The band of the symmetric Si-H stretch of SiH3 bonded to Si (one mode per cell) at the reacting site after the step Si2H6(g) → Si2H5* + H* (at the two atoms of one dimer (bare Si and bare Ge)) on Si(001)-2×1 with all other surface sites capped by H (2.4 nm² per periodic cell) was studied in r²SCAN+rVV10 (remark: the product may have lower forms), where its mean length of the stretching bonds equals 1.486 Å and its Cartesian force constant between the bond's two atoms (along the bond) equals 16.5 eV/Å².
Within DFT-r2SCAN, a free-standing 2.35 nm thick (10-10) film of Ru in No. 194 (slab of 20 atomic layers cleaved to leave Ru 0.78 Å above the underlying plane on each face) (remark: this method missed its lab check on elements' work functions; magnetic here, unlike the bulk, perhaps spuriously) is found to have a work function of 4.76 eV.
An O atom (bonded to 3 In; 3.42 Å from the defect) at interstitial H (charge -1; as a hydroxyl; nearest metals In at 2.5 Å, In at 2.5 Å, In at 2.6 Å, Zn at 2.9 Å and Ga at 3.1 Å) in amorphous InGaZnO4 was studied in LAK on r²SCAN geometries (remark: such values missed their lab check; a learned potential made the glass; metals trap two of the electrons, and in HSE06 such forms are almost never as stable as charge +1; includes a lasting rearrangement of the glass), where its quadrupole coupling C_Q of ¹⁷O equals 4.76 MHz.
The reaction O-H* + Hf(NMe2)4 → O-Hf(NMe2)3* + HNMe2 (Hf(NMe2)4 = tetrakis(dimethylamido)hafnium) on methylated amorphous SiO2 (a model of SiOCH), with 2.8 Si-CH3 and 1.4 OH per nm² (1.45 nm² cell) was studied in ωB97M-V//r²SCAN+rVV10 (remark: not checked against measurements; one patch of a glass that a learned potential made; the slab may have a lower form), where its reaction energy (from the separated reactants to the adsorbed products) equals -2.54 eV, its reaction energy (from the separated reactants to the separated products) equals -1.67 eV and its desorption energy of the gaseous product equals 0.87 eV.